DFT results

| Crystal | Space group | System | Method | Remark | Result |
|---|---|---|---|---|---|
| TiMo4 | R-3m | (0001) surface, 4.5 Å film | r²SCAN | - | density of states within about 0.2 eV of the Fermi level 1.308 states/eV per atom |
| MnSbSe2Br | Pnma, no. 62 | (010) surface plane, 7.9-Å-thick slab | LDA | not the ground state | electron affinity 4.57 eV |
| NbO-type WN | - | (110) surface plane, 3.9-Å-thick slab | HSE06 | - | density of states within about 0.2 eV of the Fermi level 0.463 states/eV per atom |
| 2H-YCuO2 | - | cobalt atom occupying a copper lattice site, substituted fraction x = 1/8 | r²SCAN | - | substitution energy 0.53 eV |
| Mg3HgZn2Te6 | P3m1 | Tl substituting for Hg, 1 in 4 | PBEsol | doubtful: the moment doesn't fit the electron count, so bands are partly filled on this k-mesh | calculated widest gap near the Fermi level 0.257 eV; calculated gap between filled and empty levels 0.000 eV |
| Ba2YS3 | - | slab cut parallel to the (10-10) plane, ~14 Å thick, indexed on the ordered crystal's axes, outermost Ba replaced by Pb | HSE06 | - | density of states within about 0.2 eV of the Fermi level 0.327 states/eV per atom |
| K2PdCd2Cl8 | C2/m, no. 12 | - | PBEsol | - | energy of formation -1.26 eV per atom |
| TiTaNb2N4 | P4mm, no. 99 | (110) surface plane, 10.8-Å-thick slab | r²SCAN+D3(BJ)-ATM | - | calculated band gap 0.00 eV |
| IrRh5Co8 | C2, no. 5 | - | r²SCAN | doubtful | energy of mixing from Ir3Co4 and Rh3Co4 in the Imm2 structure 3.770 meV/atom |
| Co4Cu3NiP4 | I-42m | - | PET-OMat-S (machine-learned potential) | - | volume 11.4 Å³ per atom |
| Sr3Rh4Zn2 | - | slab cut parallel to the (001) plane, roughly 8 angstroms thick, using the ordered phase's crystallographic axes | HSE06 | - | work function 2.69 eV |
| V5MoFe2 | I4/mmm, no. 139 | chromium atom occupying a molybdenum lattice site, substituted fraction x = 1/4 | r²SCAN | - | substitution energy 0.03 eV |
| In2Ga4P3As3 | P1, no. 1 | tin atom occupying an indium lattice site (next to 2 As and 2 P), substituted fraction x = 1/4 | AM05 | doubtful: it includes the strain energy of another functional's geometry | substitution energy 0.80 eV |
| YNiIn | P-62m, no. 189 | (10-10) surface plane, 6.4-Å-thick slab | r²SCAN | - | work function 3.01 eV |
| NaCl-type InSe | - | - | PET-OMat-S (machine-learned potential) | - | volume 26.1 Å³ per atom |
| ordered Sn0.4Ge0.2Si0.4 | C2/m, no. 12 | - | PBEsol | - | energy of formation 0.09 eV per atom |
| HfZr2Co | Cmc21 | - | HSE06 | - | volume 19.7 Å³ per atom |
| PtSeTe | P21/m | (010) surface, 3.9 Å film | AM05 | doubtful | density of states within about 0.2 eV of the Fermi level 0.481 states/eV per atom |
| Sc6Cu2O | P21/c, no. 14 | cobalt atom occupying a copper lattice site, substituted fraction x = 1/8 | r²SCAN | - | lattice constant a 6.021 Å; lattice constant b 6.213 Å; lattice constant c 10.54 Å; mean distance from the doped site to its 6 nearest neighbours 2.600 Å; change in volume per atom -0.414 % |
| LiNbO3-type ZnSnO3 | R3c | Pd substituting for Zn, 1 in 8 | PET-OMat-S (machine-learned potential) | - | substitution energy 3.35 eV |
| Fr6H2BrF3 | Cm, no. 8 | - | PBEsol | - | volume 33.0 Å³ per atom |
| Ba2V2O5 | P4/mmm, no. 123 | neutral vacant vanadium site, 36-atom simulation cell | r²SCAN | - | mean outward shift of the defect site's first shell of neighbours 0.256 Å; largest shift of a host atom 0.373 Å |
| CaGeSeO6 | P312 | (11-20) surface, 4.9 Å film | PBEsol | - | surface energy 0.83 J/m² |
| TiRuIrSn | I-4m2, no. 119 | neutral ruthenium antisite on the tin site, 32-atom supercell, elemental reference states | r²SCAN | - | defect formation energy 1.22 eV |
| SrMgIn3 | I-4m2, no. 119 | (100) surface plane, 7.0-Å-thick slab | WC | doubtful | density of states within about 0.2 eV of the Fermi level 0.649 states/eV per atom |
| Ca2ZnGa3Al4 | P-4m2 | - | HSE06 | doubtful | density of states within about 0.4 eV of the Fermi level 0.188 states/eV per atom |
| FeN4 | P-1, no. 2 | (110) surface plane, 3.6-Å-thick slab | r²SCAN | - | ionization potential 5.05 eV |
| TaCo6Si6 | P6/mmm, no. 191 | (10-11) surface plane, 3.6-Å-thick slab | HSE06 | doubtful: it includes the strain energy of another functional's geometry | surface energy 2.35 J/m² |
| TiNb7 | I4/mmm, no. 139 | (100) surface plane, 9.2-Å-thick slab | r²SCAN | - | work function 4.59 eV |
| β-BiTaO4 | - | strontium atom occupying a tantalum lattice site (site 1 of 2), substituted fraction x = 1/4 | optB88-vdW | - | net spin moment of the cell 0.999 μB; largest spin moment on one atom 0.179 μB |
| ordered Mg0.2Cd0.4Hg0.4Te | Cm, no. 8 | neutral interstitial mercury, 30-atom simulation cell | PBEsol | - | calculated widest gap near the Fermi level 0.568 eV; calculated gap between filled and empty levels 0.568 eV |
| Au4Cu4Ge | I4/mmm, no. 139 | indium atom occupying a gold lattice site, substituted fraction x = 1/12 | r²SCAN+rVV10+SOC | - | density of states within about 0.4 eV of the Fermi level 0.295 states/eV per atom |